DFT results

According to r²SCAN on r²SCAN+rVV10 geometries, a C atom (in C8H17FeN2; bonded to 3 H and C; C-C 1.53 Å; one of 4 alike) of the adsorbed product of the step O-H* + Fe(iPr-amd)2 → O-Fe(iPr-amd)* + HiPr-amd (iPr-amd = N,N'-diisopropylacetamidinato) on low-cristobalite SiO₂ (101) facet terminated by single silanols at 4.9/nm² (at a coverage of 0.61/nm²) (remark: the product may have lower forms) has a ground-state q_Bader(C) of -0.02 e and a full span of initial-state C 1s XPS shifts within the set of like atoms (highest − lowest) of 0.22 eV.

At the HSE06+D3(BJ)//r²SCAN+rVV10 level, a single Hf adatom on bare MgO(100) (remark: the same calculation in r2SCAN+rVV10 missed its lab check on metal adatoms) shows a ΔE_ads from the free atom (negative = exothermic) of -2.053 eV.